We ran r2SCAN+rVV10, with independent particles on Cs4Re6S13 (space group C2/c) (gap: own, wavelength: 2000, pitch: 900, height: 1000) and found that its 2000 nm refractive index (RI) of the film is 2.84 and its film extinction coefficient at 2000 nm is 0.00.